PET-OMat-S (machine-learned potential) run on Pd10Sn2Te3Se (No. 38) (remark: doubtful: it includes the strain energy of another functional's geometry) finished: ΔH_mix relative to Pd5SnTe2 (I4/mmm) and Pd5SnSe2 (I4/mmm) = -2.244 meV atom⁻¹